Simulation summary

formula; system; theory; remark; result
(110) surface of molybdenum with a 2×1 superstructure of oxygen in threefold hollows at half-monolayer coverage; "surface Mo atom (bonded to 2 O and 10 Mo, and to C of the adsorbate; 1.1 Å below the adsorbate-free surface's top heavy atom) beside reacted AlMe2Cl (split into CH3AlCl (on Mo and O) and CH3 (on Mo)), adsorbed at a surface density of 0.89 × 10¹⁴ per cm²"; r²SCAN on r²SCAN+rVV10 geometries; other products may be lower; "ground-state Bader charge of Mo 0.75 e; final-state partial charge on Mo from Bader analysis, including the charge of the core hole 0.28 e"
polar o-ZrO2 with 3.12% of the cations replaced by Ca and 1.56% of the O sites left vacant as compensation; (111) film, +1% biaxial strain, one Zr31CaO63 SQS; r²SCAN+rVV10; not checked against measurements; "average low-frequency dielectric constant at constant strain 26.2; out-of-plane static dielectric constant at fixed strain 26.1; tr(ε∞)/3 4.98; ε11^S (static, a = long axis) 21.9; ε22(0), electronic plus ionic, at fixed strain 27.6; low-frequency dielectric constant along [001], the polar axis, at constant strain 29.1"
pristine iridium (111) substrate; "Pt atom (in C8H13Pt; bonded to 4 C, and to 3 Ir of the surface) of the adsorbed product of the step Pt(MeCp)Me3 → Pt(MeCp)Me2* + Me*, adsorbed at a surface density of 0.98 × 10¹⁴ per cm²"; RPBE ΔSCF on r²SCAN+rVV10 geometries; "its lab check passed, but had no case like this; its calibration, in a metal, may not carry over; the product may have lower forms; less sure for a transition metal in a compound"; EB(Pt 4f7/2) (EF = 0, calibrated to one experimental line) 71.99 eV
surface reaction Al(Me-amd)Cl(ads) → Al(Me-amd)(ads) + Cl(ads) on NiAl(110) with mixed Al/Ni termination; Me-amd: N,N'-dimethylacetamidinate; rev-vdW-DF2; this method puts whole depositions too far uphill; ΔE_rxn (species adsorbed separately) 0.57 eV